Within HSE06 on r²SCAN geometries, an O atom (bonded to 2 In and 1 Ga at 1.87 to 2.13 Å) in a-InGaZnO4 at a low density of 5.24 g/cm³ (defect-free, melt-quenched sample 7) (remark: such values missed their lab check; a learned potential made the glass) is found to have a quadrupole coupling C_Q of ¹⁷O of 3.67 MHz.

Within r²SCAN+rVV10, the reaction Si-O + HCl → Si-Cl + H-O of one molecule with one Si-O bond in amorphous phase of SiO2 (single typical site: bond length 1.62 Å, Si under attack with 4 O neighbors, departing O with 2 Si neighbors and a bond angle of 140°) (remark: this method missed its lab check on reaction energies; a learned potential made the glass; the attacked bond doesn't fully break) is found to have a free energy of reaction (each gas at 1 bar, 25 °C) of 1.74 eV, a free energy of reaction (each gas at 1 bar, 400 °C) of 2.31 eV and a free energy of reaction (each gas at 1 bar, 900 °C) of 3.05 eV.